Simulation summary

compound & space group & theory & result \\
\hline
trigonal GaSiO$_3$ & No. 162 & DFT (r2SCAN) & maximum directional lattice thermal conductivity at room temperature from the Boltzmann transport equation with r2SCAN 49.65 W m⁻¹ K⁻¹ \\
η-W$_3$Ni$_3$C & - & DFT (r2SCAN) & net spin moment 0.00 μB per atom \\